Calculated properties

Calculations on Ge4Si5C3 [P3m1] (-0.8% biaxial strain in the (0001) plane) with r2SCAN meta-GGA yield a strain normal to the (0001) plane of 0.359 %.
Calculations on La2CuAu3Sn4 [P-4m2, no. 115] with MACE-MPA-0 (machine-learned potential) yield a lowest optical phonon at the zone centre (negative if imaginary) of -42.90 cm⁻¹.
Calculations on ZrTiTa2V4Ge4 [Pmm2, no. 25] with vdW-DF yield a density of states within about 0.4 eV of the Fermi level of 0.519 states/eV per atom.
With SCAN, we obtain for TeAsI [P21/m] a computed smallest direct gap of 1.006 eV.
Experimentally, VB (Cmcm) has a formation enthalpy of -33.1 kcal/mol, or -0.718 eV/atom (298 K). Calculations on CrB-type VB [Cmcm] with AM05 (remark: doubtful: it includes the strain energy of another functional's geometry) yield an energy of formation of -0.9 eV per atom.
With DFT (PBEsol), we obtain for HgSbTe2 [Amm2] an energy of formation of 0.0 eV per atom.
Calculations on SrBiFeZrO6 [R3] with HSE06 hybrid DFT (remark: not the ground state) yield a volume of 13 Å³ per atom.
Calculations on Nb3VMoC5 [Cm, no. 8] with r²SCAN+SOC (remark: doubtful: it includes the strain energy of another functional's geometry) yield an energy of formation of -0.5 eV per atom.
With OFR2, we obtain for ordered Sn0.5Si0.5O2 [R3m, no. 160] (remark: doubtful: the cells may differ in a second way, such as a distortion that only some of them made, so their differences needn't come from the stated change) a volume of 17 Å³ per atom.
Calculations on Hg2Cd3S4Se [I-4m2] with DFT (PBEsol) yield a volume of 26 Å³ per atom.
Calculations on ordered W0.5Mo0.5Se2 [Pm, no. 6] with Hartree-Fock (remark: doubtful: it includes the strain energy of another functional's geometry) yield an energy relative to the P-6m2 order with 0% unlike pairs of -4.531 meV/atom.
With HSE06 hybrid DFT, we obtain for CoPtNi2Si4 [Amm2] (Amm2 order with 50% unlike pairs) a density of states within about 0.4 eV of the Fermi level of 0.222 states/eV per atom.
Calculations on Al6P4SbAs [C222, no. 21] with rSCAN (remark: doubtful: it includes the strain energy of another functional's geometry) yield an energy of formation of -0.6 eV per atom.
With r2SCAN meta-GGA, we obtain for HfSTe [F-43m, no. 216] an energy of formation of -1.4 eV per atom.
With MACE-MPA-0 (machine-learned potential), we obtain for Nd2BiO2 [I4/mmm, no. 139] an energy of formation of -2.7 eV per atom.
With r2SCAN meta-GGA, we obtain for La4Ru4AlGa [C2, no. 5] (-2.4% biaxial strain in the (100) plane) a computed band gap of 0.0 eV.
With HSE03, we obtain for Ti4IrNi3 [R-3m, no. 166] (-1.6% biaxial strain in the (0001) plane) a volume of 14 Å³ per atom.
With r2SCAN meta-GGA, we obtain for BaGe4O9 [P321, no. 150] (-0.8% biaxial strain in the (11-20) plane) an energy relative to the unstrained cell of 0.945 meV/atom and a mean in-plane stress, positive in tension of -1.438 GPa.
With HSE06 hybrid DFT, we obtain for Ti8Fe6IrPt [I4/mmm, no. 139] (-3% biaxial strain in the (110) plane, other dimensions held) a computed band gap of 0.0 eV.
Calculations on TiWCo5Pt [Pmm2, no. 25] with vdW-DF-cx yield a density of states within about 0.2 eV of the Fermi level of 0.900 states/eV per atom.
With DFT (PBEsol), we obtain for HfZr2Pt4As4 [I-42m, no. 121] a computed smallest direct gap of 0.235 eV.
Calculations on V6NO [R-3, no. 148] with PET-OMat-S (machine-learned potential) (remark: doubtful: the cell is unstable against strain in DFT) yield an elastic constant C44 of 57.81 GPa, a Poisson's ratio (Hill average) of 0.206, a longitudinal speed of sound in a polycrystal of 5.162 km/s, a transverse speed of sound in a polycrystal of 3.142 km/s and an elastic Debye temperature of 435.5 K.
With SCAN, we obtain for WAs [P4/nmm] (remark: doubtful: it includes the strain energy of another functional's geometry) an energy of formation of 0.2 eV per atom.
Calculations on SnPtS3Te [P3m1, no. 156] with LAK (remark: doubtful: it includes the strain energy of another functional's geometry) yield an energy of formation of -0.3 eV per atom.
Calculations on CTe2 [Pbcn, no. 60] with HSE06+D3 (remark: without LO-TO splitting) yield a top optical phonon of 1147 cm⁻¹.
With DFT (PBEsol), we obtain for Mg2ZnAl2 [P2/m, no. 10] a lowest optical phonon at the zone centre (negative if imaginary) of 66.92 cm⁻¹.
With DFT (PBE), we obtain for Mg2CrTl5B2 [P4/mbm, no. 127] a largest spin moment on one atom of 3.860 μB.
Calculations on PbZn5S4Te2 [R3] with r²SCAN0 yield a computed band gap of 3.9 eV.
Calculations on CdSnTe2 [P4/mmm, no. 123] (on the lattice of PbSnTe2) with DFT-LDA yield a bulk modulus of 31 GPa.
With rev-vdW-DF2, we obtain for HfPtSe2Te2 [P3m1, no. 156] an energy of formation of -0.7 eV per atom.
Calculations on Sc4Mn2Fe2Si3Ge [Pm] (+1.5% biaxial strain in the (010) plane) with r2SCAN meta-GGA yield a volume of 17 Å³ per atom.
With r2SCAN meta-GGA, we obtain for Pt4Ag2InGa [P4/mmm, no. 123] a lattice constant a of 2.944 Å, a lattice constant c of 29.80 Å, a density of 15.18 g/cm³, a mean distance to the nearest neighbour of 2.748 Å, a shortest distance from Ag to its first shell of neighbours of 2.873 Å and a longest distance from Ag to its first shell of neighbours of 2.944 Å.